Computed values

crystal; functional; Ga-I distance (new bond in the first product) [Å]; Ga-I Mayer bond order (new bond in the first product); Hirshfeld charge on the Ga in the first product [e]; H-C distance (new bond in the second product) [Å]; H-C Mayer bond order (new bond in the second product)
gas-phase formation of Ga(CH3)I2 and CH4 from Ga(CH3)2I and HI by protonolysis; ωB97X-D3(BJ); 2.46; 1.13; 0.40; 1.10; 1.00